formula; symmetry; theory; modulus of rigidity (Hill average) [GPa]; Young's modulus E in the Hill approximation [GPa]; ν (Hill average); longitudinal sound velocity vl (polycrystalline) [km s⁻¹]; vt (polycrystal) [km s⁻¹]; Debye characteristic temperature from elastic data [K]
Li4Co7O16; P2_1, #4; PET-OMat-S (machine-learned potential); 50.65; 130.6; 0.290; 6.245; 3.398; 528.1
HgCd3SeTe3; Cm, #8; PET-OMAD-S+D3(BJ) (machine-learned potential); 11.69; 32.39; 0.385; 3.089; 1.334; 141.9